Calculated properties

Experiment gives NiS2 (Pa-3) a density of 4.47 g/cm³ (vaesite, from X-ray cell).
Task: estimate the r2SCAN+rVV10 result for pyrite-type NiS₂.
Answer: ρ 4.48 g cm⁻³, formation energy with respect to competing phases -62 meV atom⁻¹ and cohesive energy per atom 4.15 eV atom⁻¹

Q: What does the learned potential PET-OMATPES, at its own relaxed structure and not DFT's give for monoclinic Ba₄Co₂Fe₂O₉ [P2]?
A: The volume after relaxation with a machine learning potential is 15.18 Å³ per atom, the E_f (MLIP energies, MLIP-relaxed geometries) is -2.110 eV atom⁻¹ and the ML-potential decomposition energy (negative if stable, all structures relaxed with the same potential) is 76 meV atom⁻¹.